Crystal  Symmetry  System  Method  Remark  Result
short-circuited Cr(110)/ZrO2(001)/Cr(110) capacitor with a polar Pca2_1 film  -  8 cation monolayers, bcc chromium epitaxially strained to the film, atomically sharp interfaces, single domain, P measured from cubic fluorite  PBEsol with a finer k-mesh on r²SCAN+rVV10 geometries  the same calculation in r2SCAN+rVV10 missed its lab check; includes any change in the interface's bonding  change in the electron barrier on polarization switching (pointing away from the electrode minus toward it) 0.15 eV
gaseous TiCl3(hmds)  -  name: (bis(trimethylsilyl)amido)trichlorotitanium  ωB97X-D3(BJ)  -  Hirshfeld charge on the Ti atom 0.44 e; least positive Hirshfeld charge on one Cl atom -0.16 e; most positive Hirshfeld charge on one Cl atom -0.12 e; Hirshfeld charge on the bis(trimethylsilyl)amido ligand -0.01 e
β-Si3N4(0001) functionalized with 6.0 NH2 and 6.0 NH per square nanometer  -  reaction N-H* + N-Ti(OiPr)3* → (N)2Ti(OiPr)2* + iPrOH (later ligand exchange; following N-H* + Ti(OiPr)4 → N-Ti(OiPr)3* + iPrOH; the grafted Ti is bonded to one NH of the surface), slab area 1.50 nm² per cell  HSE06-D3(BJ)//r²SCAN+rVV10  may be largely strain  theoretical gap of the thin slab with its surface states (after the step, with any gaseous product gone) 4.17 eV; highest occupied level of the slab (after the step, with any gaseous product gone, relative to vacuum) -5.12 eV; lowest unoccupied level of the slab (after the step, with any gaseous product gone, relative to vacuum) -0.95 eV
polar orthorhombic (Pca21) HfO2 with Al on 12.5% of the cation sites and compensating vacancies on 3.12% of the O sites  -  (001) film at 0% biaxial strain, one quasi-random Hf28Al4O62 cell, lowest unconstrained path found for polarization reversal in 32 formula units  HSE06 on r²SCAN+rVV10 geometries  not checked against measurements; a more distorted form of the stress-free polar phase is lower  switching barrier 1.4 meV per formula unit
the gas-phase protolysis ScBr2Cl + HCl → ScBrCl2 + HBr  -  -  PW6B95-D3(BJ)//ωB97X-D3(BJ)  the same calculation in ωB97M-V missed its lab check on transition metals' reaction enthalpies  reaction enthalpy at 298 K 1.1 kJ/mol
amorphous indium-zinc oxide (2:1 In:Zn)  -  O atom (bonded to 3 In at 2.05 to 2.11 Å), sample 4, generated by quenching, no defect introduced  r²SCAN  such values missed their lab check; a learned potential made the glass  quadrupole coupling C_Q of ¹⁷O 3.65 MHz; field-gradient asymmetry η 0.31
single copper adatom at the B-type step edge, with its triangular microfacet, on palladium (111)  -  -  transition-state theory on RPBE with PBEsol's prefactor  the same calculation in r2SCAN+rVV10 missed its lab check on barriers; the slab's magnetism may be an artefact  rate per path of hopping on the terrace (25 °C) 4.1e+10 s⁻¹; rate per path of hopping on the terrace (100 °C) 9.2e+10 s⁻¹
amorphous indium-gallium oxide (1:1 In:Ga)  -  In atom (bonded to 6 O at 2.08 to 2.49 Å), sample 6, generated by quenching, no defect introduced  HSE06 on r²SCAN geometries  such values missed their lab check, which had only other elements; a learned potential made the glass  quadrupole coupling C_Q of ¹¹⁵In -227 MHz
O vacancy with added NH near the interface of SiO2 on Si(001) (model 2)  -  0.2 Å into the a-SiO2 from interface 1  r²SCAN  one site in one model; one charge is only metastable; the passivant doesn't stay bonded at the defect; the same calculation in HSE06 missed its lab check  transition level above valence band of Si (0/-1) 2.62 eV; transition level above valence band of Si (0/-2) 1.77 eV; transition level above valence band of Si (-1/-2) 0.91 eV
cubic ordered Mg0.25Zn0.75Se  P-43m  point defect Nb_Zn, ordered alloy  G0W0 from r²SCAN + r²SCAN relaxation energies  less sure for a partly filled d or f shell; a charge may not be stable; an unsure finite-size correction; the host's gap may be too narrow; not converged with the cell's size; not checked against measurements  transition level above valence band (+3/+2) 0.49 eV
Ga2O3 with an amorphous structure  -  Ga atom (neighbours O at 1.88, 1.88, 2.04 and 2.05 Å; H at 1.55 Å; nearest metal Ga at 2.89 Å; 1.55 Å from the defect) at an O vacancy holding one H (charge -1; as H on metal; the missing O was bonded to 3 Ga; nearest metals Ga at 1.5 Å, Ga at 1.8 Å, Ga at 2.2 Å, Ga at 3.3 Å and Ga at 3.4 Å)  HSE06 on r²SCAN geometries  such values missed their lab check; a learned potential made the glass; metals trap two of the electrons  quadrupole coupling C_Q of ⁷¹Ga -23.4 MHz; field-gradient asymmetry η 0.73
Al  Fm-3m  adsorbed atomic O on the (111) surface, unreconstructed, with the B step (close-packed, with a triangular microfacet), on the vicinal (332) surface with terraces 13.1 Å wide, one O per 8.5 Å of step, with O at the step, in an fcc hollow, bonded to 2 Al of the terrace and 1 Al of the step's foot  GGA-PBEsol  converged only to about 0.04 eV  change in the work function from the clean surface's -0.02 eV
CuCl (bulk)  F-43m  etch reaction CuCl(s) + dmpe(g) → CuCl(dmpe)(g) (dmpe = 1,2-bis(dimethylphosphino)ethane)  RPBE//r²SCAN+rVV10  only r2SCAN+rVV10 has a lab check's verdict  overall reaction energy per atom removed -0.97 eV
cubic CuZn  Pm-3m  [111] tensile deformation with full transverse and shear relaxation  GGA-PBEsol  -  true tensile stress (at 1% tensile strain) 2.47 GPa; true tensile stress (at 2.5% tensile strain) 5.49 GPa
alpha-alumina  R-3c  point defect Ir_Al, charge -3, spin 1/2, about C1 symmetry, nucleus: Al with 6 O at 1.84 to 1.97 Å, 4.44 Å from the atom with the most spin  HSE  this charge is never the stable one  quadrupole coupling eQVzz/h of ²⁷Al -2.21 MHz; field-gradient asymmetry η 0.89; net spin on the atom (in its Voronoi cell) 0.007 electrons; net s spin on the atom (in its PAW sphere) 0.002 electrons; net p spin on the atom (in its PAW sphere) 0.003 electrons; net d spin on the atom (in its PAW sphere) 0.001 electrons
protolytic elimination of HBr from SiBr3OCH3 + CH3OH to form SiBr2(OCH3)2 in the gas phase  -  -  PBE0-D3(BJ)//ωB97X-D3(BJ)  -  reaction enthalpy at 298 K -27.6 kJ/mol
decomposition of surface-bound RhCl(CO)2 to surface-bound Rh(CO)2 and Cl on Rh(111) with 15.9 coadsorbed Zn atoms per nm²  -  cell cross-section 1.01 nm^2  optB88-vdW//rev-vdW-DF2  the same calculation in rev-vdW-DF2 missed its lab check on clean surfaces' barriers  energy of the transition state relative to the gas-phase reactant -2.22 eV; energy of the transition state less that on the clean surface, both relative to the gas 1.08 eV
gas-phase dissociative electron attachment e⁻ + Pt(MeCp)HMe2 → PtHMe2⁻ + MeCp  -  -  r²SCAN-D4//ωB97X-D3(BJ)  not checked against measurements  thermochemical threshold energy at 0 K 1.30 eV
cubic yttrium oxide  -  point defect Ni_Y, charge 0, spin 1/2, on the Y site with 6 O at a mean 2.28 Å, about Ci symmetry, nucleus: Ni with 4 O at 2.00 Å, part of the defect and with the most spin  HSE  -  net spin on the atom (in its Voronoi cell) 1.123 electrons; net s spin on the atom (in its PAW sphere) 0.013 electrons; net p spin on the atom (in its PAW sphere) 0.005 electrons; net d spin on the atom (in its PAW sphere) 1.088 electrons
amorphous Ga-Zn oxide (Ga:Zn = 1:1)  -  Ga atom (bonded to 5 O; 3.48 Å from the defect) at interstitial H (charge -1; as H on metal; nearest metals Ga at 1.6 Å, Zn at 2.2 Å, Ga at 2.5 Å, Zn at 2.9 Å and Zn at 3.0 Å)  LAK on r²SCAN geometries  such values missed their lab check; a learned potential made the glass; usually not the lowest form at this charge  quadrupole coupling C_Q of ⁷¹Ga -24.6 MHz
TiN  Fm-3m  cleavage through a sheet of W on Ti sites in the (100) plane, 2.79 W per nm² or 1 per 4 primitive cells of the plane, neutral cell, cut between atomic planes 2.12 Å apart, with Ti and N outermost on both sides  r²SCAN  -  rigid separation energy (at a rigid opening of 0.25 Å) 0.504 J/m²; rigid separation energy (at a rigid opening of 0.37 Å) 0.902 J/m²; rigid separation energy (at a rigid opening of 0.45 Å) 1.173 J/m²; rigid separation energy (at a rigid opening of 0.65 Å) 1.797 J/m²; rigid separation energy (at a rigid opening of 0.9 Å) 2.387 J/m²; rigid separation energy (at a rigid opening of 1.4 Å) 3.010 J/m²
amorphous InGaZnO_x (In/Ga/Zn molar ratio 1/4/1)  -  O atom (bonded to 1 In, 1 Ga and 1 Zn; 1.98 Å from the defect) at interstitial H (charge -1; as a hydroxyl; nearest metals Ga at 2.4 Å, Ga at 2.6 Å, Zn at 2.7 Å, Ga at 2.8 Å and In at 3.0 Å)  HSE06 on r²SCAN geometries  such values missed their lab check; a learned potential made the glass; it may ionize in a larger cell; metals trap two of the electrons, and in HSE06 such forms are almost never as stable as charge +1  quadrupole coupling C_Q of ¹⁷O 4.16 MHz
hexagonal zirconium diboride  P6/mmm  Cd diffusing interstitially  r²SCAN  not checked against measurements  energy of the true interstitial above the lowest form, where it takes a host atom's site 4.73 eV
2H-tungsten disulfide  P63/mmc  point defect C_S, 2H polytype, at the measured lattice, charge -2, C3v symmetry, local vibrational mode: the 2nd highest of 3  r²SCAN  -  harmonic wavenumber 621 cm-1; harmonic wavenumber (¹³C in place of ¹²C at the defect's C) 599 cm-1